Calculated properties

La8Bi3Te4Se (space group R-3m), Se(Te)^0 (site 1 of 2), 32-atom supercell, referenced to the pure elements; optB86b-vdW (remark: doubtful: it includes the strain energy of another functional's geometry); E_f -0.31 eV
Sr2CaSnTe4 (space group P2/m), v(Ca)^0, 32-atom supercell, referenced to the pure elements; HSE06 (remark: doubtful: it includes the strain energy of another functional's geometry); E_f 5.82 eV